Q: What does r2SCAN+rVV10 with HSE06 band edges give for the fcc Pd (111)/rhombohedral MgTiO3 (0001) interface (remark: this method failed a lab check: a barrier's change between two metals on one substrate)?
A: The Ec − EF at the interface is 2.62 eV and the EF − Ev at the interface is 2.65 eV.

Q: What does r2SCAN+rVV10 with HSE06 band edges give for the hexagonal LiPd (10-10)/monoclinic Ga2O3 (100) interface (remark: this method failed a lab check: a barrier's change between two metals on one substrate)?
A: The Ec − EF at the interface is 0.45 eV and the EF − Ev at the interface is 3.72 eV.

Q: What does r2SCAN+rVV10 with HSE06 band edges give for the cubic Ni3Ge (100)/triclinic HfZrO4 (001) [baddeleyite (001)] interface (remark: this method failed a lab check: a barrier's change between two metals on one substrate)?
A: The Ec − EF at the interface is 1.71 eV and the EF − Ev at the interface is 3.65 eV.

Q: What does r2SCAN+rVV10 with HSE06 band edges give for Pnnm PtGe2(101) on F-43m InAs(110) (remark: this method failed a lab check: a barrier's change between two metals on one substrate)?
A: The Ec − EF at the interface is -0.13 eV and the EF − Ev at the interface is 0.42 eV.